DFT results

SnRa$_{3}$Si$_{3}$Se [Cm, no. 8] was studied in r2SCAN+rVV10, where its net magnetic moment equals 0.00 μB per atom.
ZnSnF4 [C2/c] was studied in r2SCAN for the defects, against the other code's G0W0 band edges, where its p-type doping limit above G0W0's valence-band top equals 2.89 eV and its n-type doping limit below G0W0's conduction-band bottom equals 1.72 eV.
Na3Ga(PO4)2 [P-1] was studied in HSE06 hybrid DFT, where its calculated least direct gap equals 6.24 eV.
Within DD-r2SCANH with spin-orbit coupling, LiAgZnSiO4 [Pc] is found to have an excess of the least direct gap over the band gap by DD-r2SCANH of 0.58 eV.
Within r2SCAN meta-GGA, TiCuAg2 [Pmmn] is found to have a formation energy of 0.08 eV per atom.
Within RPBE, the (010) face of Au$_{8}$Cu$_{2}$Pd$_{5}$Zr$_{5}$ [P2/c, no. 13] is found to have an adsorption energy of H by RPBE of -0.17 eV.
Within r2SCAN meta-GGA, thortveitite-type In$_{2}$Ge$_{2}$O$_{7}$ is found to have a density of 5.66 g/cm³, an energy above competing phases of -5 meV/atom and a cohesive energy of 4.79 eV/atom.
Within r2SCAN meta-GGA, the (110) face of SnMnCo$_{2}$ [Fm-3m, no. 225] is found to have a work function of 4.48 eV.
Within r2SCAN meta-GGA, Cu$_{4}$ThLi [F-43m, no. 216] is found to have a shear modulus of 39 GPa and a Young's modulus of 103 GPa.
Within r2SCAN meta-GGA, GaCo$_{3}$Ta$_{2}$ [P6$_{3}$/mmc, no. 194] is found to have a bulk modulus of 204 GPa.
Within r2SCAN+rVV10, WZnSr$_{2}$O$_{6}$ [P2$_{1}$/c, no. 14] is found to have a density of 6.99 g/cm³, an energy above competing phases of -19 meV/atom and a cohesive energy of 5.88 eV/atom.
The (110) face of Au$_{3}$YSm$_{2}$Sb$_{4}$ [I-42d, no. 122] was studied in the study of adsorption in HSE06 (starting from r2SCAN's structures), where its adsorption energy of CO by HSE06 equals -0.61 eV.